Calculated properties

Calculations on the As_Si defect coordinated to 3 Ge and 1 Si at site 1 in plane 3 of Si0.5Ge0.5/a-Ti0.50(Si,Ge)0.50 junction sample 7 with r²SCAN (VASP, relaxed) yield a ΔE_seg (bulk reference) of -0.565 eV, an electron SBH shift of -0.872 eV and a dopant-induced volume change of 2.95 Å³.
With CCSD(T) at the basis limit, we obtain for the insertion of AlBr into H3Si-Cl a BE of the complex of 12.23 kJ/mol, an insertion barrier height of 71.35 kJ/mol and a ΔE_r of -136.78 kJ/mol.